Computed values

Crystal; Space group; System; expt.; Method; Remark; Result
zirconium oxide; P42/nmc; neutral O vacancy (V_O), 24-atom supercell; undoped ZrO2 (tetragonal, P42/nmc): band gap 5.8 eV; HSE06@PBE; -; "calculated width of the largest electronic gap close to EF 3.760 eV; calculated HOMO-LUMO energy gap ΔEHL 1.976 eV"
ordered W0.5Mo0.5Se2; P-6m2; Sb dopant on a W site (Sb_W), substituted fraction x = 1/4; -; PET-OMat-S+D3(BJ) (machine-learned potential); -; energy of substitution 4.20 eV
ordered WSe0.25Te1.75; P3m1; neutral Te vacancy (V_Te) (site 6 of 7), relative to the pure elements, supercell of 36 atoms; -; r²SCAN+rVV10; doubtful: it includes the strain energy of another functional's geometry; formation enthalpy 3.17 eV
SnSeS; P1; sheet, 2 layers; -; HSE06@PBE; -; calculated smallest direct gap 1.787 eV
WC-type NbN; P-6m2; -; "a = 2.95, c = 2.772 Å (WC type, N-deficient, NbN0.80-NbN0.90); NbN (B1 (NaCl), Fm-3m): density 8.43 g/cm³"; GGA-PBEsol; -; "unit-cell edge length a 2.934 Å; length of lattice vector c 2.855 Å; D_calc 8.342 g/cm3; average distance from each atom to its closest neighbor 2.215 Å; minimum atomic pair distance r_min 2.215 Å"
Al3P2As; C222; -; -; GGA-PBEsol; -; "unit-cell edge length a 5.544 Å; b-axis lattice constant 16.63 Å; length of lattice vector c 5.545 Å"
thortveitite-type YDS; -; -; -; GGA-PBEsol; -; minimum atomic pair distance r_min 1.640 Å
Ag3Zn3CdSn; Pmm2; Ga substituting for Sn, 1 in 4; -; LDA; doubtful: it includes the strain energy of another functional's geometry; energy of substitution -0.19 eV
tetragonal moly disilicide; -; (001) slab, 11.7 Å thick film; -; LDA; -; density of states N(E) averaged over approximately EF ± 0.2 eV 0.339 states/eV per atom
Pb3CdS4; R-3m; (11-20) surface, 8.2 Å film; -; GGA-PBEsol; -; conduction band minimum below the vacuum level 3.39 eV
yttrium orthochromite; Pnma; (001) slab, 7.8 Å thick film; -; LDA; not the ground state; conduction band minimum below the vacuum level 3.97 eV
InAlNSb; R3m; neutral N vacancy (V_N), 28-atom supercell; -; GGA-PBEsol; doubtful; density of states N(E) averaged over approximately EF ± 0.4 eV 0.215 states/eV per atom